First-principles data

compound & space group & case & method & average outward breathing displacement of the defect's nearest neighbours [Å] & maximum host-atom displacement [Å] \\
\hline
In5GaP4Sb2 & P3m1 & neutral In vacancy (site 3 of 5), 36-atom cell & r2SCAN & -0.521 & 0.620 \\
CaPt3PdB & P6/mmm & neutral B vacancy, 36-atom cell & r2SCAN & -0.006 & 0.152 \\